{"formula": "the gas-phase addition MoO2(acac)2 + H2 → Mo(acac)2(OH)2", "case": "acac: acetylacetonate", "xc": "PW6B95-D3(BJ)//ωB97X-D3(BJ) (ωB97X-V for some structures)", "remark": "not checked against measurements", "reaction enthalpy ΔHr (298 K) [kJ/mol]": -37.1}
{"formula": "α-Ga₂O₃", "case": "Zn-for-Ga substitution, atoms exchanged with reservoirs of the pure elements", "xc": "hybrid DFT (HSE06)", "remark": "not checked against measurements", "midgap formation energy [eV]": 2.14, "most stable charge state with the Fermi level at midgap [e]": -1, "energy of formation for net charge +1 with the electron chemical potential at the VBM [eV]": 3.17, "energy of formation for net charge 0 with the electron chemical potential at the VBM [eV]": 3.74, "energy of formation for net charge -1 with the electron chemical potential at the VBM [eV]": 4.46}
{"formula": "zinc-blende InP", "case": "interstitial Si", "xc": "r2SCAN+rVV10", "remark": "the guest may have taken a host atom's site", "Bader charge on Si for defect charge state q = 0 [e]": -0.07}
{"formula": "amorphous-phase InGaZnO₄", "case": "O atom (bonded to 2 In, 1 Ga and 1 Zn; 2.95 Å from the defect) at an O vacancy (charge 0; the missing O was bonded to 2 In and 2 Ga; nearest metals In at 1.6 Å, Ga at 2.0 Å, Ga at 2.4 Å, In at 2.6 Å and Zn at 2.9 Å)", "xc": "DFT (r2SCAN)", "remark": "such values missed their lab check; a learned potential made the glass", "¹⁷O QCC (C_Q) [MHz]": 1.89, "electric field gradient asymmetry parameter": 0.56}
{"formula": "ferroelectric LiO₃Ta", "sg": "R3c, No. 161", "case": "B-for-Li substitution", "xc": "DD-RSH-CAM", "remark": "a charge may not be stable", "free-to-bound emission linewidth at room temperature (hole capture in charge state +1) [eV]": 0.70}
{"formula": "gaseous ReO3Cl", "case": "name: chlorotrioxorhenium", "xc": "ωB97X-D3(BJ)", "zero-point energy correction [eV]": 0.315, "lowest harmonic frequency [cm⁻¹]": 198, "highest vibrational frequency in the harmonic approximation [cm⁻¹]": 1104}
{"formula": "dissociative electron capture by gaseous CuCl(N₂) to give Cu(N₂) + Cl⁻", "xc": "CCSD(T)//ωB97X-D3(BJ)", "remark": "not checked against measurements; a ligand is only loosely held, with no true bond", "0 K thermochemical threshold energy [eV]": 1.41}
{"formula": "amorphous In-Ga-Zn oxide (In:Ga:Zn = 1:2:1)", "case": "O atom (bonded to 2 In and 1 Ga; 2.85 Å from the defect) at an O vacancy holding one H (charge -1; as H on metal; the missing O was bonded to 3 In and 1 Ga; nearest metals Ga at 2.3 Å, In at 2.3 Å, In at 2.4 Å, In at 2.5 Å and Zn at 3.1 Å)", "xc": "HSE06 on r2SCAN geometries", "remark": "such values missed their lab check; a learned potential made the glass; it may ionize in a larger cell; metals trap two of the electrons, and in HSE06 such forms are almost never as stable as charge +1; includes a lasting rearrangement of the glass", "¹⁷O QCC (C_Q) [MHz]": -5.13}